CrN in I4/mmm, substitutional B on the N site, site fraction 1/16 by DFT (PBEsol) => lattice constant a 2.880 Å, lattice constant c 4.072 Å, mean distance from the doped site to its 6 nearest neighbours 2.024 Å, change in volume per atom -0.030 %